Formula	Symmetry	System	Method	Remark	Result
hexagonal Ti	P63/mmc	solute Rh atoms	optB86b-vdW on r2SCAN geometries	the same calculation in r2SCAN missed its lab check on differences between solutes; this route is in doubt	Q_vac (equilibrium, from the most stable site) 2.65 eV
trigonal Ni2Al3	P-3m1	vacancy-assisted Rh migration, on Ni's site, paired with a vacancy of Ni	optB86b-vdW on r2SCAN geometries	not checked against measurements	solute–vacancy binding energy (positive = attractive) 0.04 eV